AgAuTe in C2/m
functional: r2SCAN+rVV10
5p orbital population per Te atom (occupied states): 4.5
occupied Te 5p band center relative to the Fermi level: -3.02 eV

MgAg2Zn3 in Fmmm
functional: DFT-r2SCAN
Ag 4d partial density of states at the Fermi level per eV per Ag atom: 0.031
Zn 3d partial density of states at the Fermi level per eV per Zn atom: 0.004

C26H26Br2CuN6O2S2 in P-1
functional: r2SCAN+rVV10
spontaneous magnetization: 0.018 T

YNiAuIn in F-43m
functional: DFT-r2SCAN
Y 4d partial density of states at the Fermi level per eV per Y atom: 0.64
Ni 3d partial density of states at the Fermi level per eV per Ni atom: 0.79
Au 5d partial density of states at the Fermi level per eV per Au atom: 0.11
In 5s partial density of states at the Fermi level per eV per In atom: 0.038
In 5p partial density of states at the Fermi level per eV per In atom: 0.48